Simulation summary

Within PBEsol, Pb2La4Cl3 in P-3m1 is found to have a logarithmically averaged phonon energy ħω_log including SOC of 9.8 meV, a London penetration depth λL in the clean limit, including SOC of 139 nm, a ξ_clean (incl. spin-orbit coupling) of 1032 nm and a λ × mean-squared phonon energy with spin-orbit interaction of 62 meV².